| compound | symmetry | functional | result |
|---|---|---|---|
| LaNiGe3 | Cmmm | r2SCAN | interband ε2 at 3 eV 14; interband ε2 at 5 eV 11 |
| Li2Tl3MoF9 | P-3m1 | r2SCAN+U | mh (∥ ab) 5.4 m_0; hole eff. mass (c direction) 12 m_0 |